Cs2Be2PAs (P-6m2) / r²SCAN / ΔEf -0.5 eV atom⁻¹
Fe2CoPb (F-43m) / PBEsol / ΔEf 0.4 eV atom⁻¹
Al3Mo2Ni (R-3m) / r²SCAN / ΔEf -0.4 eV atom⁻¹
O6PbSr2Zr (P2_1/c) / LDA (remark: doubtful: it includes the strain energy of another functional's geometry) / ΔEf -2.9 eV atom⁻¹
GeHfO4 (Pmmm) / PBEsol / ΔEf -2.6 eV atom⁻¹
ReS2Se4Sn2 (P3m1) / rVV10 / ΔEf -0.2 eV atom⁻¹
Cu2GaRh (P4/mmm) / HSE06 / ΔEf -0.4 eV atom⁻¹
ordered AlP0.5Sb0.5 (Pmc2_1) / PET-OMat-S (machine-learned potential) / ΔEf -0.3 eV atom⁻¹